First-principles data

compound	symmetry	system	method	remark	result
amorphous indium zinc oxide with an atomic In:Zn ratio of 1:2	-	O atom (bonded to 4 Zn; 3.92 Å from the defect) at interstitial H (charge +1; as a hydroxyl; nearest metals Zn at 2.3 Å, Zn at 2.5 Å, Zn at 2.5 Å, In at 2.6 Å and Zn at 2.7 Å)	r2SCAN	such values missed their lab check; a learned potential made the glass	¹⁷O C_Q 1.25 MHz; quadrupolar asymmetry parameter η_Q 0.78
α-cristobalite SiO2(101) surface with a single-silanol density of 4.9 nm⁻²	-	reaction O-Fe(C5H5)* + O3 → O-Fe(C5H5O3)* (oxidant's insertion; following O-H* + FeCp2 → O-Fe(C5H5)* + CpH; the grafted Fe is bonded to one O and one OH of the surface), 1.63 nm² cell	transition-state theory on HSE06-D3(BJ)//r2SCAN+rVV10	not checked against measurements; a barrierless path may exist; one determinant describes ozone poorly	log10 k (s⁻¹) for barrier crossing starting from an intermediate, 300 °C 9.3; log10 k (s⁻¹) for barrier crossing starting from an intermediate, 400 °C 9.7
a-InGaZnO4 (6.9 OH/nm²)	-	C atom (in C2H6AlO; bonded to 2 H, C and Al) of the adsorbed product of the step O-AlEt2* + H2O → O-AlEt(OH)* + C2H6 (earlier: AlEt3 monomer binds at O-H and loses Et as C2H6), coverage 0.86 per nm²	PBEsol ΔSCF on r2SCAN+rVV10 geometries	not checked against measurements; one small patch, and a learned potential made the glass; the surface is metastable, as it has a lower form; the product may have lower forms	XPS chemical shift of C 1s with respect to C bound to 2 H, C and Al in gaseous triethylaluminium -1.52 eV
W(CH3)6 + AlCl3 → W(CH3)5Cl + Al(CH3)Cl2 (gas-phase ligand exchange)	-	-	ωB97X-D3(BJ)	-	ΔS_r(T = 298 K, P = 1 bar) 20.4 J/(mol K); zero-point energy difference (products minus reactants) 1.0 kJ mol⁻¹
hydroxylated monoclinic ZrO2(-111), with 4.5 bridging OH per nm²	-	surface Zr atom (bonded to 6 O, and to O of the adsorbate; 1.5 Å below the adsorbate-free surface's top heavy atom; one of 2 alike) beside reacted 2,2,6,6-tetramethyl-3,5-heptanedione (enol) (split into C11H19O2 (on Zr) and H (on O)), coverage 0.56 per nm²	HSE06 ΔSCF on r2SCAN+rVV10 geometries	its lab check passed, but had no case like this; other products may be lower; less sure for a transition metal in a compound	XPS chemical shift of Zr 3d5/2 from the substrate component 0.03 eV
Au₁ on 3% biaxially strained (tensile) monolayer MoS2	-	-	HSE06+D3(BJ)//r2SCAN+rVV10	the same calculation in r2SCAN+rVV10 missed its lab check on metal adatoms	energy change on adsorbing an isolated atom on the surface (negative if bound) -0.955 eV
wurtzite BeO	-	substitutional bismuth impurity at the beryllium site (Bi_Be)	G0W0@r2SCAN + r2SCAN relaxation energies	not converged with the cell's size; spin-orbit coupling matters here, and is left out; a charge may not be stable; an unsure finite-size correction; the host's gap may be too narrow; not checked against measurements	(4-/5-) charge transition level above the VBM 10.13 eV
(111) surface of silicon with one F atop every top-layer Si atom	-	etch step (*Si)SiF3 + Cl(g) → *Si• + SiClF3(g) (Cl• breaking the last Si-Si back bond; once the site has reacted with 2 F2), 1.15 nm² cell	transition-state theory on r2SCAN+rVV10	this method missed its lab check on barriers; an adsorbed atom starts beneath the surface; semilocal DFT tends to lower or remove radicals' barriers; without the halogen atom's spin-orbit coupling	log10 of the reaction rate per free site (s⁻¹) from the gas at 1 Torr and 25 °C 4.3; log10 of the reaction rate per free site (s⁻¹) from the gas at 1 Torr and 250 °C 4.4; log10 of the reaction rate per free site (s⁻¹) from the gas at 1 Torr and 600 °C 4.4
RhSi	No. 62	substitutional potassium impurity at the rhodium site (K_Rh), rich limits set by the pure elements or spontaneous vacancies, ignoring other compounds	RPBE on r2SCAN geometries	not checked against measurements	heat of solution of bulk potassium at the Rh-rich limit 6.04 eV; heat of solution of bulk potassium at the Si-rich limit 4.46 eV
wz-GaN:Ca,Hf with 16.7% Ca and 16.7% Hf as percentages of all cation sites	-	(0001) film at 0% biaxial strain, one quasi-random Ga32Ca8Hf8N48 cell, uniform polarization reversal through the layered hexagonal structure	r2SCAN+rVV10	-	mean anion displacement relative to the cations 1.205 Å; effective anion charge averaged over the switching path -3.04 e
bare (101) surface of anatase TiO2	-	ordered monolayer of the carboxylic acid C7HF5O2 (R-COOH → RCOO* + H*, R = pentafluorophenyl, H* on a surface anion), 3.45 molecules per nm², 2 per cell	BEEF-vdW on rev-vdW-DF2 geometries	not checked against measurements	ΔE_rxn per molecule (vs uncoated surface + gas, negative if favourable) -1.31 eV
a Si dangling bond (backed by two N and one O) with added Br near the interface of Si4O5N2 on Si(001)	-	4.1 Å into the amorphous Si4O5N2 from interface 1	HISS	one site in one model; the site was built around H, so may be tight; a lower structure may be missing; not checked against measurements	bromine binding energy (positive when bound, relative to the free atom) for a charge-conserving reaction at q = 0 1.39 eV; BE relative to gas-phase atomic Br (E_F − E_V = 0 in Si, positive = favorable binding) 1.34 eV; energy gained on binding a free bromine atom when the Fermi level lies at silicon mid-gap 1.39 eV; energy gained on binding a free bromine atom when the Fermi level lies at the conduction band minimum of silicon 1.39 eV
GeO2 in the amorphous state	-	one NH3 molecule	r2SCAN on r2SCAN+rVV10 geometries	not checked against measurements; a learned potential made the glass; in some cells a lower path may be missing, or one of the path's saddles is unconfirmed, so the barrier may be too low	median activation energy of permeability for 5 model cells (peak of the lowest-barrier path across the glass, gas-phase reference) 0.34 eV; median diffusion barrier over 5 cells (highest point on the lowest-barrier path through the glass, relative to the lowest-energy site) 1.39 eV
amorphous 1:3:6 indium-gallium-zinc oxide	-	O atom (bonded to 1 Ga and 3 Zn; 3.22 Å from the defect) at an O vacancy with one H 2.9 Å away (charge -1; as H on metal; the missing O was bonded to 1 Ga and 3 Zn; the metals nearest to the vacant site are Zn at 1.7 Å, Ga at 1.7 Å, Zn at 1.7 Å, Zn at 2.6 Å and Zn at 2.9 Å)	r2SCAN	not checked against measurements; a learned potential made the glass; metals trap two of the electrons, and in HSE06 such forms are almost never as stable as charge +1; without the cell's charged background, about 0.2 eV higher per unit of positive charge; with the core hole its sign may differ	O 1s binding energy shift without final-state effects, relative to the O average in the defect-free film 0.63 eV; O 1s binding energy shift in the initial-state approximation, relative to the same atom without the defect -0.05 eV
otherwise clean AlN(10-10)	-	reaction Ga(C2H5)3(g) + NH2* → NH(Ga(C2H5)2)* + C2H6(g) (exchange with a surface group; the two bonds swap partners) at a surface Al atom, a neighbouring N bears H, 1.23 nm² cell	transition-state theory on RPBE//r2SCAN+rVV10	not checked against measurements; crowded by its periodic images	log₁₀ of the first-order rate constant for reaction from the adsorbed state, in s⁻¹, at 1100 °C 7.4; log₁₀ of the first-order rate constant for reaction from the adsorbed state, in s⁻¹, at 1350 °C 8.3; log₁₀ of the first-order rate constant for reaction from the adsorbed state, in s⁻¹, at 1600 °C 9.0
amorphous In-Ga oxide (In:Ga = 1:2)	-	Ga atom (bonded to 5 O; to 4 O without the defect; 2.66 Å from the defect) at interstitial H (charge +1; as a hydroxyl; nearest metals Ga at 2.3 Å, In at 2.6 Å, In at 2.6 Å, Ga at 2.7 Å and Ga at 2.7 Å)	r2SCAN	not checked against measurements; a learned potential made the glass; without the cell's charged background, about 0.2 eV higher per unit of positive charge; with the core hole its sign may differ	Ga 1s binding energy shift without final-state effects, relative to the Ga average in the defect-free film 0.45 eV; Ga 1s binding energy shift in the initial-state approximation, relative to the same atom without the defect 0.15 eV
ZnSe	-	substitutional platinum impurity at the zinc site (Pt_Zn)	HSE06	-	ZPL energy for hole capture by the -1 charge state 1.63 eV; relaxation energy E_rel (hole capture, initial charge -1) 0.26 eV; mean phonon energy ħω for hole capture at q = -1 20 meV; S (Huang–Rhys, lower bound) for h⁺ capture at q = -1 13.1; classical barrier for nonradiative hole capture in charge state -1 1.78 eV; peak emission energy E_em for hole capture at charge -1 (if radiative) 1.36 eV
Si-Br acid hydrolysis of Si(SiH3)3-Br with H3O⁺ (halogen-etched Si cluster model, aqueous)	-	4 further explicit waters, etchant at 1 mol/L, associative path	ωB97M-V/C-PCM//B3LYP-D4	this method missed its lab check; the change with temperature is unreliable; rough, as its top isn't a saddle; probably too high, as the hydronium must stay beside the bond	log10 k (Eyring, per bond, k in s⁻¹, 80 °C, 1 M etchant) 1.7; log10 k (Eyring, per bond, k in s⁻¹, 160 °C, 1 M etchant) 2.0
O-deficient site (V_O) with added N close to the a-Al2O3/a-InGaZnO4 interface	-	0.4 Å into the amorphous Al2O3 from interface 2	HSE06	one site in one model; includes a wider rearrangement of the stack; a lower state of another sort isn't counted; an unsure charge correction; a lower structure may be missing; not checked against measurements	energy gain on capture of a free N atom (positive if bound), Fermi level at the a-InGaZnO4 valence band maximum 7.20 eV
reaction Al(CH3)2BrCl* + ZrBr3* → Zr(CH3)Br3* + Al(CH3)BrCl* on D0₂₃-structured ZrAl3(110) with Al termination	-	-	harmonic transition-state theory on optB88-vdW//rev-vdW-DF2	the same calculation in rev-vdW-DF2 missed its lab check on barriers; further bonds break past the saddle	log10(k_f/s⁻¹) at 200 °C, per site at unit coverages -2.8; log10(k_f/s⁻¹) at 300 °C, per site at unit coverages -0.2; log10(k_f/s⁻¹) at 400 °C, per site at unit coverages 1.6; log10 of the reverse reaction rate per site in s⁻¹ at unit coverages and 300 °C -5.9
prereactive complex in the gas-phase abstraction reaction of H atoms with Ti(CH3)Cl3 forming Ti(CH2)Cl3 and H2	-	doublet	ωB97M-V//ωB97X-D3(BJ)	not checked against measurements	298 K enthalpy referenced to the isolated reactants 1.1 kJ mol⁻¹
CoCl2(10-14) slab with one more CoCl2 unit	-	ligand transfer Cl* + Hhfac → hfac* + HCl, which hands hfac to the added Co atom (originally bonded to 4 Cl), 1.49 nm² cell	HSE06-D3(BJ)//r2SCAN+rVV10	r2SCAN+rVV10 missed its lab check on barriers; a higher saddle may lie on the way	forward activation barrier starting from the adsorbed reactant 0.61 eV; transition-state energy relative to the separated reactants -0.34 eV; backward barrier from the adsorbed product state 0.41 eV; max_(i<j) (E_j − E_i) along the reaction path, including desorption 0.61 eV
Sn-doped Sr5Ti4O13 (Ruddlesden-Popper phase, 2 Ti replaced per 2 formula units)	-	lowest arrangement found, stress-free, space group Aea2	r2SCAN+rVV10	not checked against measurements; its symmetry isn't settled	maximum displacement of oxygen atoms from their ideal sites 0.48 Å
amorphous 1:1:4 indium-gallium-zinc oxide	-	O atom (bonded to 2 Ga and 2 Zn; to 2 Ga and 1 Zn without the defect; 3.18 Å from the defect) at an O vacancy (charge 0; the missing O was bonded to 4 Zn; nearest metals Zn at 1.6 Å, Zn at 1.7 Å, Zn at 1.8 Å, Zn at 1.8 Å and Ga at 3.5 Å)	r2SCAN	such values missed their lab check; a learned potential made the glass	¹⁷O C_Q 4.20 MHz; quadrupolar asymmetry parameter η_Q 0.56